RPBE gives Σ3 (111)[1-10] symmetric tilt grain-boundary diffusion of the substitutional S–vacancy pair, vacancy on Al sites, in CsCl-type RhAl (remark: not checked against measurements) a segregation energy from the same defect in bulk RhAl (negative if bound) of -1.72 eV.